{"compound": "Cu3Au-type PtNi3", "system": "Si_Pt defect, 1 in 8", "method": "r²SCAN", "electronic density of states near the Fermi level (within about 0.4 eV) [states/eV per atom]": 1.013, "spin polarization ratio near the Fermi energy [%]": -66.57, "net spin magnetic moment per cell [μB]": 20.51, "max. atomic spin moment m_s [μB]": 0.862}
{"compound": "MgZn2O3 (magnesium zinc oxide)", "space_group": "P-3m1", "system": "(10-10) face, 10.4 Å film", "method": "TM", "CBM depth below vacuum [eV]": 5.23}
{"compound": "La2Pd6B (lanthanum palladium boride)", "space_group": "P-3m1", "method": "MS0", "electronic density of states near the Fermi level (within about 0.4 eV) [states/eV per atom]": 0.294}
{"compound": "D019 Fe3Ga", "space_group": "P63/mmc", "method": "r2SCAN-L", "net spin magnetic moment per cell [μB]": 39.8, "max. atomic spin moment m_s [μB]": 2.287, "lab value": "Fe3Ga (Fm-3m): ordered moment = 2.18 μB (for Fe, 298 K, site D)"}
{"compound": "intermetallic Ta5Ru6Ni", "space_group": "Immm", "system": "(001) face, 12.8 Å film", "method": "r²SCAN", "electronic density of states near the Fermi level (within about 0.2 eV) [states/eV per atom]": 0.672}
{"compound": "Fr2Se (francium selenide)", "space_group": "Fm-3m", "system": "(110) face, 8.9 Å film", "method": "GAM", "ionization potential (IP) [eV]": 2.95}
{"compound": "Cu2ZnSnSeTe3", "space_group": "Cm", "system": "(010) face, 12.7 Å film", "method": "r2SCAN+D3(BJ)-ATM", "ionization potential (IP) [eV]": 4.90}
{"compound": "PdCu4", "space_group": "I4/m", "method": "r²SCAN", "electronic density of states near the Fermi level (within about 0.4 eV) [states/eV per atom]": 0.311}
{"compound": "intermetallic Ti2PtCu", "space_group": "P4/mmm", "method": "v2-sregTM", "electronic density of states near the Fermi level (within about 0.4 eV) [states/eV per atom]": 1.122}
{"compound": "Ba2Pd3AgSb4", "space_group": "P-4m2", "method": "HSE06", "electronic density of states near the Fermi level (within about 0.4 eV) [states/eV per atom]": 0.384}
{"compound": "intermetallic Nb6IrSn", "space_group": "Pm-3", "system": "Zn_Sn defect, 1 in 4", "method": "r²SCAN", "substitutional energy [eV]": 0.17}
{"compound": "ordered In0.125Ga0.5Al0.375As", "space_group": "Pm", "system": "Fe_Ga defect (site 4 of 4), 1 in 16", "method": "BEEF-vdW", "calculated highest occupied to lowest unoccupied eigenvalue gap [eV]": 0.134}
{"compound": "MgC2 (magnesium carbide)", "space_group": "P4_2/mnm", "system": "Be_Mg defect, 6.25% Be", "method": "HSE06", "remark": "doubtful: the cell's symmetry or starting geometry may have kept it from a lower structure", "calculated maximum bandgap in the neighbourhood of the Fermi energy [eV]": 3.733, "calculated highest occupied to lowest unoccupied eigenvalue gap [eV]": 3.733}
{"compound": "TaTiNi10", "space_group": "C2/m", "method": "r²SCAN", "bulk modulus B [GPa]": 225}
{"compound": "Y4SiSbTe2", "space_group": "P2/m", "system": "neutral V_Te defect (site 1 of 2), 32-atom cell, from the pure elements", "method": "HSE06", "remark": "doubtful: it includes the strain energy of another functional's geometry", "defect formation enthalpy ΔH_f [eV]": 4.17}
{"compound": "intermetallic La3Pd", "space_group": "Cmcm", "system": "neutral V_La defect (15-fold site), 24-atom cell", "method": "optB88-vdW", "electronic density of states near the Fermi level (within about 0.4 eV) [states/eV per atom]": 1.287}